1. free-standing Hf0.5Zr0.5O2 slab (parent phase: antipolar orthorhombic Pbca, orientation: (010), cation layers: 6), indexing basis (a, b, c) = (10.0, 5.2, 5.1) Å, interleaved Hf and Zr planes, ε∥ = +1.5% (biaxial), both faces bare: r2SCAN on r2SCAN+rVV10 geometries (remark: not checked against measurements; it may have no barrier to the lower form; only metastable) surface energy σ (mean of both faces, relative to the equally strained crystal) 1.68 J m⁻², total energy referenced to the zero-strain bulk monoclinic phase (space group P21/c) 510.2 meV per cation, absolute vacuum-level difference between the two surfaces 0.04 eV
2. isolated slab with 5 metal-atom layers built from bulk P42/nmc HfO2 in the (101) orientation, indexing cell: 3.6 × 3.6 × 5.2 Å, adsorbate: O (as peroxide), coverage per face: 4 O per 45 Å² cell: r2SCAN on r2SCAN+rVV10 geometries (remark: not checked against measurements; it may have no barrier to the lower form; only metastable) surface energy σ (mean of both faces, relative to the crystal and free O2 at 0 K) 2.20 J m⁻², absolute vacuum-level difference between the two surfaces 0.01 eV
3. unsupported 6-cation-layer slab model of the rutile (P42/mnm) GeO2 (101) surface, 2×1 periodicity, peroxide formed by adding 2 O to each face per 46 Å² cell: r2SCAN+rVV10 (remark: not checked against measurements) surface energy σ (mean of both faces, relative to the crystal and free O2 at 0 K) 2.40 J m⁻², E_rel (refs. bulk P42/mnm rutile and free O2, 0 K) 578.0 meV per cation, energy of the peroxide-bearing film minus that of the bare film and the O2 consumed, per added O 0.484 eV, absolute vacuum-level difference between the two surfaces 0.00 eV, IE shift vs. bare film (from bulk Ev, avg. of both faces) 1.33 eV
4. cobalt metal (P63/mmc), (30-31) face, unreconstructed stepped surface, (10-10) terraces with closely spaced top two planes, edge termination second lowest in PBEsol energy, with 6-fold coordinated Co as its least coordinated atom: RPBE on rescaled PBEsol geometries (remark: not checked against measurements) surface energy σ 2.26 J m⁻² [measured: Co (phase not stated): mean surface energy = 1.95 J/m² (at melting point)]